Calculated properties

Compound	Space group	Theory	Result
orthorhombic La$_2$In$_5$Ge	Pbam, No. 55	r2SCAN	absorption of a small sphere in water (400 to 700 nm) 16 μm²/μm³; absorption of a small sphere in water (700 to 1350 nm) 3.3 μm²/μm³
Ba3Ni4In4	I-43m	r2SCAN	shear modulus 25.5 GPa; Young's modulus 66.4 GPa; Poisson ratio 0.30; density 6.89 g/cm³; hydrostatic bulk modulus 55.9 GPa; universal anisotropy index 0.39
monoclinic KPdF$_5$	C2/c, No. 15	r²SCAN shifted to the HSE06 gap	refractive index at long wavelengths 1.63; electronic permittivity 2.65; refractive index at 589 nm 1.68; birefringence at long wavelengths 0.041; birefringence at 589 nm 0.080; Abbe number 15
monoclinic Tl$_3$InNp$_2$S$_6$	C2/m, No. 12	r²SCAN+rVV10	formation energy -1.19 eV per atom
monoclinic Mg$_6$Zn$_5$	C2/m, No. 12	r2SCAN	interband ε2 (3 eV) 7.3; interband ε2 (5 eV) 1.5
tetragonal LiCd$_2$GaO$_4$	I$\bar{4}$, No. 82	r2SCAN	volume 13.2 Å³ per atom
orthorhombic CrMnP$_2$	Pmc2$_1$, No. 26	r2SCAN	plasma frequency 2.80 eV; rms Fermi velocity 3.04 ×10⁵ m/s; resistivity times mean free path 19.7 ×10⁻¹⁶ Ω m²; lowest plasma frequency 2.38 eV; highest plasma frequency 3.29 eV; resistivity times mean free path along best axis 15.3 ×10⁻¹⁶ Ω m²
Y5Ge2B8	P4/mbm	r2SCAN	permittivity at 633 nm (ε1) 5.6; permittivity at 633 nm (ε2) 13
monoclinic Ba$_4$WN$_4$Cl$_2$	P2$_1$/m, No. 11	r²SCAN+rVV10	elastic constant (C11) 93.7 GPa; elastic constant (C12) 24.4 GPa; elastic constant (C13) 24.2 GPa; elastic constant (C22) 99.1 GPa; elastic constant (C23) 12.2 GPa; elastic constant (C33) 45.4 GPa
rhombohedral TlGdSeS	R3m, No. 160	r²SCAN+rVV10	mean Bader charge (Tl) 0.59 e; mean Bader charge (Gd) 1.88 e; mean Bader charge (Se) -1.19 e; mean Bader charge (S) -1.28 e
hexagonal Li$_3$Zn$_2$Sn$_4$	P6$_3$/mmc, No. 194	r2SCAN	field gradient Vzz (Zn) 2.21 ×10²¹ V/m²; field gradient's asymmetry (Zn) 0.00; quadrupole coupling size (Zn) 6.52 MHz; highest NQR line (Zn) 1.95 MHz
monoclinic La$_3$NiGe$_3$	C2/m, No. 12	r2SCAN	resistivity times mean free path along worst axis 42.2 ×10⁻¹⁶ Ω m²; spin polarisation of current 21 %
hexagonal Ti$_3$Ni$_2$IrAl$_3$	P$\bar{6}$2m, No. 189	r2SCAN	interband ε2 (0.5 eV) 33; interband ε2 (0.75 eV) 28; interband ε2 (1 eV) 33; interband ε2 (1.25 eV) 27; interband ε2 (1.5 eV) 29; interband ε2 (2 eV) 27
trigonal CaAcOsO$_6$	P312, No. 149	r2SCAN	mean Bader basin volume (Ca) 11.6 Å³; mean Bader basin volume (Ac) 23.4 Å³; mean Bader basin volume (Os) 9.4 Å³; mean Bader basin volume (O) 15.6 Å³
Y2Sc2C2N	C2/m	r2SCAN	electrons per atom (filled shells, N 2p) 4.2; band centre from the Fermi level (filled shells, N 2p) -3.46 eV
triclinic Mg$_2$InWO$_6$	P1, No. 1	r²SCAN+U	sizes of spin moments (with spin-orbit coupling, W) 0.40 μB; net spin moment (with spin-orbit coupling) 0.96 μB per formula unit